Simulation summary

crystal  symmetry  system  method  remark  change in relaxed work of separation per C atom (bulk-to-surface segregation energy, negative if embrittling) [eV]  relative change in relaxed work of separation with respect to the pure crystal [%]  relaxed work of separation W_sep (both surfaces combined) [J/m2]
TaN  P-6m2  (10-10) cleavage with C occupying interstitial sites on the fracture plane, WC-type, C at 2.95 atoms/nm² (1 per 4 primitive cells of the plane), neutral cell, cleavage between planes 1.70 Å apart, N outermost on one fracture face and Ta on the other  PBEsol on rescaled r2SCAN geometries  not checked against measurements; may be of another magnetic state; the clean faces are a reconstruction, which may need heat to form  -2.33  -26.5  3.09
TiN  Fm-3m  (100) cleavage with C occupying interstitial sites on the fracture plane, C at 2.79 atoms per nm² = 1 per 4 primitive cells of the plane, no net charge, fracture between atomic planes spaced 2.12 Å, Ti+N-terminated on both sides  PBEsol on rescaled r2SCAN geometries  not checked against measurements; on the face the guest exchanges with a host atom  -3.76  -57.3  1.272